First-principles data

## MgTiCuIn (110) [No. 99], 4.3 Å thick film
r2SCAN+rVV10 results
E_vac − EF: 3.9 eV

## Sr3Zn3Ga (001) [No. 2], 14.6 Å thick film
rev-vdW-DF2 results
remark: doubtful: the cell's symmetry or starting geometry may have kept it from a lower structure
E_vac − EF: 3.6 eV